{"formula": "Al4Cu", "sg": "Immm", "case": "point defect V_{Al}⁰ (next to 11 Al and 1 Cu), supercell of 35 atoms, under aluminum-rich conditions", "xc": "optB88-vdW", "remark": "doubtful: it includes the strain energy of another functional's geometry", "defect formation energy [eV]": 0.11}
{"formula": "As2Ga5P3", "sg": "Cm", "case": "point defect V_{Ga}⁰ (site 1 of 5), 30-atom cell, μi = μi(pure element)", "xc": "MACE-MPA-0 (machine-learned potential)", "defect formation energy [eV]": 2.34}
{"formula": "Zr2CuSe4", "sg": "I41/amd", "case": "neutral Cu-on-Se antisite, 28-atom cell, from the pure elements", "xc": "DFT (PBE)", "remark": "doubtful: it includes the strain energy of another functional's geometry", "defect formation energy [eV]": 4.00}
{"formula": "S3SeSnZr", "sg": "P3m1", "case": "point defect V_{Se}⁰, 24-atom cell, μi = μi(pure element)", "xc": "PET-MAD-S 1.6 (machine-learned potential)", "remark": "doubtful: it includes the strain energy of another functional's geometry", "defect formation energy [eV]": 1.53}
{"formula": "GaAlPSb", "sg": "R3m", "case": "neutral P vacancy, 28-atom cell, from the pure elements", "xc": "DFT (PBEsol)", "remark": "doubtful: it includes the strain energy of another functional's geometry", "defect formation energy [eV]": 2.97}
{"formula": "WTiSe4", "sg": "P-6m2", "case": "neutral Se vacancy (next to 3 Ti), 24-atom cell, from the pure elements", "xc": "DFT (PBEsol)", "remark": "doubtful: it includes the strain energy of another functional's geometry", "defect formation energy [eV]": 1.35}
{"formula": "MoRuN2", "sg": "P63/mmc", "case": "neutral N vacancy, 32-atom cell, from the pure elements", "xc": "PET-MAD-S 1.6 (machine-learned potential)", "defect formation energy [eV]": 0.19}
{"formula": "Ge2O8SiSn", "sg": "P2", "case": "point defect V_{O}⁰ (next to 2 Ge and 1 Sn), 24-atom cell, μi = μi(pure element)", "xc": "r2SCAN meta-GGA", "defect formation energy [eV]": 4.82}
{"formula": "Ga2InN3", "sg": "P6_3mc", "case": "point defect V_{Ga}⁰ (site 1 of 2), 36-atom cell, μi = μi(pure element)", "xc": "DFT (PBEsol)", "remark": "doubtful: it includes the strain energy of another functional's geometry", "defect formation energy [eV]": 6.90}
{"formula": "Ag3I2Na3O2", "sg": "P-4m2", "case": "point defect O_{i}⁰, 30-atom cell, μi = μi(pure element)", "xc": "DFT (PBEsol)", "defect formation energy [eV]": 0.17}
{"formula": "Ge3Si8Sn", "sg": "P1", "case": "point defect V_{Si}⁰ (site 5 of 8), 24-atom cell, μi = μi(pure element)", "xc": "DFT (PBE)", "defect formation energy [eV]": 1.72}
{"formula": "Mo3S3Se3Te2W", "sg": "Pm", "case": "point defect V_{Te}⁰ (next to 1 Mo and 2 W), 24-atom cell, μi = μi(pure element)", "xc": "MACE-MPA-0+D3(BJ) (machine-learned potential)", "defect formation energy [eV]": 2.09}